Relaxed structures from a DFT study of Al substituting for Sc at the coincidence interface of Al3Sc(111) with Ru(0001)

They can include metastable forms and reference structures, such as a clean host or a free molecule. Learned potentials proposed many of the starting structures, and made any amorphous part.

A slab (Al55Ru52Sc17), relaxed in r2SCAN with the first 25 atoms held:
124
Lattice="8.6688 5.0049 0 -8.6688 5.0049 0 0 0 33.41" pbc="T T F"
Ru -1.451 5.388 12.631
Ru 0.715 7.212 12.631
Ru -1.948 8.176 12.631
Ru -0.724 2.643 12.686
Ru -3.372 3.462 12.69
Ru 3.98 3.913 12.686
Ru -5.941 4.21 12.686
Ru 1.166 4.573 12.726
Ru 6.014 5.797 12.69
Ru -3.962 6.317 12.726
Ru 3.343 6.512 12.69
Ru 0.112 9.886 12.726
Ru 1.995 1.92 12.762
Al 3.46 2.649 14.802
Al -2.259 2.723 14.794
Al 0.631 2.825 14.802
Al 4.817 5.203 14.794
Al -6.775 5.292 14.802
Al 3.427 7.845 14.794
Al -0.731 5.261 14.937
Al -2.418 7.616 14.937
Al 0.465 7.899 14.937
Sc -3.725 5.145 14.993
Sc 7.647 5.262 14.993
Sc 2.063 5.365 14.993
Al -1.996 8.08 4.726
Ru -1.108 1.149 6.497
Ru 3.542 2.318 6.497
Ru 0.882 3.062 6.496
Ru -1.797 3.84 6.505
Ru 5.461 4.318 6.475
Ru -4.444 4.64 6.506
Ru 2.888 4.998 6.504
Ru -7.109 5.37 6.501
Ru 0.213 5.757 6.493
Ru -2.486 6.417 6.473
Ru 4.905 6.908 6.507
Ru 2.201 7.681 6.506
Ru -0.313 8.493 6.472
Ru 1.994 1.923 8.51
Ru -0.666 2.672 8.514
Ru -3.351 3.463 8.524
Ru 3.975 3.844 8.528
Ru -5.993 4.227 8.518
Ru 1.311 4.591 8.511
Ru -8.656 5.01 8.524
Ru -1.338 5.372 8.516
Ru 6.017 5.777 8.534
Ru -4.027 6.178 8.527
Ru 3.332 6.531 8.525
Ru 0.673 7.276 8.518
Ru -2.001 8.089 8.484
Ru -1.083 1.121 10.62
Ru 3.532 2.324 10.624
Ru 0.875 3.049 10.622
Ru -1.797 3.827 10.609
Ru 5.553 4.243 10.602
Ru -4.444 4.654 10.614
Ru 2.835 4.987 10.614
Ru -7.09 5.392 10.617
Ru 0.192 5.743 10.591
Ru -2.458 6.578 10.575
Ru 4.882 6.925 10.596
Ru 2.236 7.69 10.609
Ru -0.424 8.453 10.571
Al 0.551 1.097 17.282
Al -3.779 3.568 17.306
Sc -0.882 3.573 17.296
Al 1.997 3.585 17.283
Sc 4.859 3.59 17.293
Al -5.237 6.094 17.283
Al -2.32 6.084 17.32
Al 0.547 6.119 17.32
Al 3.453 6.113 17.308
Al 6.306 6.1 17.309
Al -0.917 8.583 17.321
Sc 2.003 8.619 17.294
Al -0.897 1.928 19.668
Sc 1.992 1.926 19.651
Al -5.235 4.428 19.668
Al -2.333 4.423 19.679
Al 0.549 4.428 19.668
Al 3.438 4.427 19.667
Al 6.317 4.422 19.679
Al -3.788 6.93 19.667
Sc -0.897 6.93 19.675
Al 1.992 6.944 19.68
Sc 4.881 6.931 19.66
Al 0.544 9.435 19.667
Al -2.345 2.767 22.027
Al 0.548 2.767 22.021
Al 3.439 2.76 22.02
Al -6.683 5.264 22.023
Sc -3.785 5.269 22.047
Al -0.899 5.266 22.042
Sc 1.986 5.269 22.046
Al 4.884 5.262 22.028
Sc 7.769 5.26 22.049
Al -2.343 7.767 22.039
Al 0.545 7.767 22.039
Al 3.431 7.764 22.027
Al 0.523 1.077 24.423
Al -3.785 3.628 24.422
Sc -0.9 3.585 24.352
Al 1.982 3.629 24.42
Sc 4.865 3.604 24.351
Al -5.21 6.093 24.423
Al 3.404 6.093 24.426
Al 6.342 6.083 24.425
Sc 1.999 8.612 24.351
Al -2.321 6.116 24.541
Al 0.518 6.116 24.537
Al -0.902 8.576 24.541
Sc 1.985 1.938 26.713
Sc 4.875 6.942 26.717
Al -2.432 4.438 26.775
Al 0.625 4.443 26.772
Al 6.359 4.509 26.779
Al -3.834 6.867 26.774
Al 2.025 6.869 26.777
Al 0.501 9.514 26.775
Al -0.903 1.946 26.882
Al -5.248 4.435 26.885
Al 3.439 4.435 26.883
